Calculated properties

- NiHo₂Ge₆ in Cmce, no spin: r²SCAN E_f -0.59 eV atom⁻¹
- GaAu₃Ag₂ in C2/c: r²SCAN magnetic moment 0.00 Bohr magnetons per atom
- K₁₁InP₄O₁₆ in P1: r²SCAN+rVV10 atomic volume 16.0 Å³/atom
- W₃Nb in Immm: r²SCAN E_f -0.05 eV atom⁻¹
- Zr₁₄Al₃Ca₂N₁₉ in P3m1: r²SCAN magnetic moment 0.00 Bohr magnetons per atom
- ZnMgGeO₄ in Imma: HSE computed min. direct gap 4.05 eV, computed Eg (with SOC) 4.05 eV, density 5.27 g/cm³, energy relative to the most stable decomposition products 43 meV atom⁻¹
- Mg2PtAuSnSb in R3m, wavelength: 633, thickness: 10: PBEsol, from the optical spectrum plasma frequency ωp of the free electrons 6.01 eV
- Rh₇Os₈Li₆ in P-3m1: r²SCAN (remark: the magnetic order is undecided) magnetic moment 0.02 Bohr magnetons per atom